Computed values

| Compound | Space group | Theory | Result |
|---|---|---|---|
| Zr2FePt3Si4 | P-4m2, tetragonal | r2SCAN | density of states at the Fermi energy including spin-orbit interaction 0.20 per eV per atom; E_coh with spin-orbit coupling 5.87 eV per atom |
| Y3Pt8Zn | R3m | r2SCAN | density of states at the Fermi energy including spin-orbit interaction 0.48 per eV per atom; E_coh with spin-orbit coupling 5.57 eV per atom |
| BaCuIrO5 | P-1 | r2SCAN | density of states at the Fermi energy including spin-orbit interaction 0.36 per eV per atom |
| K2Na2AcO4 | C2/m, monoclinic | r2SCAN | density of states at the Fermi energy including spin-orbit interaction 0.49 per eV per atom |
| Zr2PTe2 | R-3m, rhombohedral | r2SCAN+rVV10 | density of states at the Fermi energy including spin-orbit interaction 0.35 per eV per atom |
| Hf4Mn2In5 | P2/m, monoclinic | r2SCAN | density of states at the Fermi energy including spin-orbit interaction 0.47 per eV per atom |
| Hf5Al3C | P63/mcm, hexagonal | r2SCAN | density of states at the Fermi energy including spin-orbit interaction 0.67 per eV per atom; E_coh with spin-orbit coupling 5.92 eV per atom |
| Ti6CTe | R-3m | r2SCAN | density of states at the Fermi energy including spin-orbit interaction 0.65 per eV per atom |